Within PET-OMat-S (machine-learned potential), FeCoSi$_4$ (space group R$\bar{3}$m) (under uniaxial strain of +1.2% in the [1$\bar{1}$00] direction) is found to have a total energy per atom referenced to zero strain of 0.808 meV/atom and a uniaxial tensile stress (negative in compression) of 1.558 GPa. TaNb$_2$C$_3$ (space group C2/m) (C2/m ordered phase, 44% dissimilar pairs) was studied in PBEsol, where its formation energy per atom equals -0.55 eV/atom.